Simulation summary

Calculations on HfTiGe2O8 (space group I-4) with DFT-PBEsol yield a formation energy of -2.49 eV per atom.

Calculations on NbP$_{2}$ScV$_{2}$ (space group I4mm, #107) with DFT (LDA) (remark: doubtful: it includes the strain energy of another functional's geometry) yield a formation energy of -1.07 eV per atom.

With DFT-HSE06, we obtain for BeSe$_{2}$Zn (space group R$\bar{3}$m, #166) a formation energy of -0.42 eV per atom.

With DFT-PBEsol, we obtain for Al$_{4}$IrMo$_{2}$Ru$_{5}$ (space group I4/mmm, #139) a formation energy of -0.51 eV per atom.

Calculations on Cu$_{4}$PdY (space group R3m, #160) with r2SCAN-L yield a formation energy of -0.30 eV per atom.

With optB86b-vdW, we obtain for C$_{2}$HfN$_{2}$V$_{3}$ (space group Pmmm, #47) (remark: doubtful: it includes the strain energy of another functional's geometry) a formation energy of -0.95 eV per atom.

Calculations on kesterite Cu$_{2}$GeTe$_{4}$Zn with PET-OMat-S (machine-learned potential) yield a formation energy of -0.20 eV per atom.

Calculations on Br$_{2}$FY (space group P6$_{3}$/mmc, #194) with PET-MAD-S 1.6+D3(BJ) (machine-learned potential) yield a formation energy of -3.09 eV per atom.

Calculations on Au$_{2}$GeHgSSe$_{2}$Te (space group P1, #1) with DFT-r2SCAN (remark: doubtful: it relaxed to a cell whose proportions differ from the given one's by over 8%) yield a formation energy of -0.13 eV per atom.

Calculations on CHf$_{2}$Mo$_{2}$N$_{2}$ (space group Imm2, #44) with DFT-r2SCAN yield a formation energy of -0.82 eV per atom.

With DFT-HSE06, we obtain for InMoZn$_{2}$ (space group P4/mmm, #123) (remark: doubtful: it includes the strain energy of another functional's geometry) a formation energy of 0.25 eV per atom.

Calculations on AuLaPtZn (space group R3m, #160) with DFT-r2SCAN yield a formation energy of -0.86 eV per atom.

With PET-OMat-S (machine-learned potential), we obtain for GaHfPdRu (space group I$\bar{4}$m2, #119) a formation energy of -0.65 eV per atom.

With DFT (LDA), we obtain for LuRbSe$_{2}$ (space group R$\bar{3}$m, #166) a formation energy of -1.72 eV per atom.

Calculations on BaSe$_{4}$SrTi (space group P2$_{1}$/m, #11) with DFT (LDA) (remark: doubtful: it includes the strain energy of another functional's geometry) yield a formation energy of -1.75 eV per atom.

With DFT-r2SCAN, we obtain for Li$_{2}$Nb$_{3}$O$_{16}$Ta$_{3}$ (space group C2, #5) a formation energy of -2.95 eV per atom.

With PET-OMat-S (machine-learned potential), we obtain for In6P2AsSb3 (space group P3m1) a formation energy of -0.13 eV per atom.

Calculations on AlKS$_{2}$ (space group R$\bar{3}$m, #166) with WC yield a formation energy of -1.34 eV per atom.

Calculations on Ag$_{2}$SeTe$_{2}$Ti (space group Cmc2$_{1}$, #36) with PET-OMat-S (machine-learned potential) yield a formation energy of -0.39 eV per atom.

Calculations on Bi$_{2}$Ca$_{2}$O$_{2}$Sr$_{3}$ (space group P$\bar{4}$m2, #115) with MACE-MPA-0 (machine-learned potential) yield a formation energy of -1.77 eV per atom.

With vdW-DF-C09, we obtain for MgMn$_{2}$Se$_{2}$Te (space group Imm2, #44) (remark: not the ground state; doubtful: it includes the strain energy of another functional's geometry) a formation energy of -0.36 eV per atom.

Calculations on Cl$_{6}$HgNb$_{2}$ (space group C2/m, #12) with rVV10 yield a formation energy of -1.24 eV per atom.

Calculations on W3Si2Ge4 (space group C2) with DFT-HSE06 yield a formation energy of 0.03 eV per atom.

Calculations on Ac$_{2}$Lu$_{2}$STe$_{5}$ (space group Cm, #8) with DFT-PBEsol yield a formation energy of -1.54 eV per atom.